Simulation summary

| Formula | Symmetry | Case | Functional | Remark | Result |
|---|---|---|---|---|---|
| Pt₅Al | P-62m | neutral v(Al) defect, supercell size: 36 atoms | r²SCAN | - | electronic density of states near the Fermi level (within about 0.4 eV) 1.046 states/eV per atom |
| SrAs₃ | C2/m | Ge(As) defect (6-fold site), 4.17% Ge doping | r²SCAN | - | electronic density of states near the Fermi level (within about 0.4 eV) 0.106 states/eV per atom |
| Sc3Cu2Al | P4/mmm | - | GGA-PBEsol | - | electronic density of states near the Fermi level (within about 0.4 eV) 0.750 states/eV per atom |
| La₆In₂Al | P31m | - | HSE | - | electronic density of states near the Fermi level (within about 0.4 eV) 0.969 states/eV per atom |
| Mg₄As₃ | I-43d | Pb(Mg) defect, 1 out of 16 | GGA-PBEsol | - | electronic density of states near the Fermi level (within about 0.4 eV) 0.482 states/eV per atom |
| Y2AgGa9 | P4/mmm | neutral Ga vacancy (site 3 of 4), 24-atom cell | DFT-LDA | - | electronic density of states near the Fermi level (within about 0.4 eV) 0.346 states/eV per atom |
| Mn₂AlSi | P4/mmm | - | HSE | - | electronic density of states near the Fermi level (within about 0.4 eV) 0.403 states/eV per atom; spin polarisation in the vicinity of the Fermi level -41.69 %; largest local magnetic moment (spin contribution) 3.042 Bohr magnetons |
| HfNb2Fe9 | R-3m | V substituting for Nb, 1 in 6 | GGA-PBEsol | doubtful | electronic density of states near the Fermi level (within about 0.4 eV) 1.222 states/eV per atom; spin polarisation in the vicinity of the Fermi level -10.48 %; total spin moment per cell 28.16 Bohr magnetons; largest local magnetic moment (spin contribution) 1.554 Bohr magnetons |